Calculations on a neutral Cr vacancy in CrRu3 in Imm2 (36-atom cell) with HSE06 yield a density of states within about 0.4 eV of the Fermi level of 0.739 states/eV per atom.

Calculations on Ge substituting for Cu in CaCuO2 in P4/mmm (1 in 8) with PBEsol yield a density of states within about 0.4 eV of the Fermi level of 0.133 states/eV per atom.

With rVV10, we obtain for the neutral silver vacancy in Ag₂RhCl₆ in #148 (36 atoms per supercell) a density of states within about 0.4 eV of the Fermi level of 0.906 states/eV per atom.

With HSE06, we obtain for GdPd2O4 in I41/a (remark: doubtful: the run may have ended in a false, metastable or unconverged electronic or spin state) a density of states within about 0.4 eV of the Fermi level of 0.148 states/eV per atom and a spin polarisation near the Fermi level of 1.57 %.

With mBEEF, we obtain for Pt2In3 in P-3m1 a density of states within about 0.4 eV of the Fermi level of 0.243 states/eV per atom.

With HSE06, we obtain for a neutral niobium antisite on the ruthenium site (site 1 of 3) in Nb₂Ru₃Ni₃Al₄ in #1 (36 atoms per supercell) a density of states within about 0.4 eV of the Fermi level of 0.323 states/eV per atom.

Calculations on the neutral tellurium vacancy (site 3 of 4) in Pt₅PdTe₁₂ in #12 (36 atoms per supercell) with r2SCAN yield a density of states within about 0.4 eV of the Fermi level of 0.363 states/eV per atom.

Calculations on aluminum incorporated on the zinc sublattice in RhPt₂Zn₄ in #139 (x_Al = 12.5%) with HISS yield a density of states within about 0.4 eV of the Fermi level of 0.223 states/eV per atom.

With HISS, we obtain for As substituting for Ge in YFe2Ge2 in I4/mmm (25% As) (remark: doubtful: the cells may be in different spin or electronic states, so their differences needn't come from the stated change) a density of states within about 0.4 eV of the Fermi level of 0.291 states/eV per atom, a spin polarisation near the Fermi level of -11.64 %, a net spin moment of the cell of 9.112 μB and a largest spin moment on one atom of 2.402 μB.

With LDA, we obtain for Ba₂Au₂SnAs in #187 (remark: doubtful) a density of states within about 0.4 eV of the Fermi level of 0.457 states/eV per atom.

With HSE06, we obtain for La₃Pt₄Ge₂Si₂ in #71 a density of states within about 0.4 eV of the Fermi level of 0.511 states/eV per atom.

With HSE03, we obtain for C substituting for N (next to 1 Hf, 4 Nb and 1 Ti) in HfTi2NbN4 in P4mm (1 in 16) a density of states within about 0.4 eV of the Fermi level of 0.337 states/eV per atom.

Calculations on Cl substituting for S (next to 1 Nb and 2 Ta) in TaNb2WS8 in Pmm2 (1 in 16) with SCAN+rVV10 yield a density of states within about 0.4 eV of the Fermi level of 0.405 states/eV per atom.

With HSE06, we obtain for BaYIn₂ in #123 a density of states within about 0.4 eV of the Fermi level of 0.533 states/eV per atom.

Calculations on the neutral rhodium vacancy (10-fold site) in Rh₅Sn₇ in #107 (36 atoms per supercell) with rev-vdW-DF2 yield a density of states within about 0.4 eV of the Fermi level of 0.439 states/eV per atom.

With LDA, we obtain for the neutral niobium vacancy in Nb₄NiGa in #124 (24 atoms per supercell) a density of states within about 0.4 eV of the Fermi level of 0.952 states/eV per atom.